At the r2SCAN level, Ag3Sn5 in Cm shows a density ρ of 7.910 g/cc, a mean distance to the closest neighbouring atom of 2.897 Å, a lattice constant a of 17.99 Å, a unit-cell edge length b of 3.287 Å, a lattice constant c of 6.515 Å and a conventional unit cell angle β of 91.20 °.
According to PBEsol, SrMnAl6 in P4/mmm has a net magnetization of 0.3 Bohr magnetons per atom.
At the HSE06+D3(BJ) level, C18H4Cl4As4S4 in P-1 (+1.5% uniaxial strain along [001]) shows a calculated smallest direct gap of 1.595 eV.
At the HSE03 level, TlFeSe2 in C2/m (-2% uniaxial strain along [010]) (remark: not the ground state; doubtful) shows an E_strained − E_unstrained of 2.649 meV per atom and a tension-positive uniaxial stress of -1.568 GPa.
At the PBEsol level, PbCdSeTe in P-4m2 (remark: doubtful) shows a one-third of the trace of the high-frequency dielectric tensor of 8.888 and a n∞ (orientational average) of 2.981.
According to PBEsol, Zr8FeCoZn2 in I4/mmm has a net magnetization of 0.1 Bohr magnetons per atom.
According to PBEsol, AlGa3Sb2As2 in R3m has a bulk elastic modulus of 59 GPa.
According to r2SCAN, CsKIn2Pb2 in P4mm has a lattice constant a of 4.994 Å, a lattice constant c of 9.270 Å, a density ρ of 5.862 g/cc and a mean distance to the closest neighbouring atom of 3.318 Å.